Calculated properties

DFT-r2SCAN run on Cr8Al3B6 (space group Cmmm) finished: formation energy = -0.36 eV atom⁻¹